We ran r²SCAN+rVV10 on the reaction Sr-O + NH3 → Sr-NH2 + H-O of one molecule with one Sr-O bond in amorphous-phase SrTiO3 (at one 2.79 Å bond picked as typical, with the attacked Sr bonded to 8 O, and the leaving O to 3 Ti and 2 Sr at angles of 75°, 83°, 88° and 161° to the bond, at the transition state) (remark: a learned potential made the glass; other bonds change too; the attacked bond doesn't fully break) and found that its net Bader charge of the strontium atom under attack is 1.61 e, its Bader charge q(O) of the leaving atom is -1.35 e, its QTAIM charge of the molecule's N atom is -1.59 e and its atoms-in-molecules (AIM) net charge of the transferred hydrogen is 0.56 e.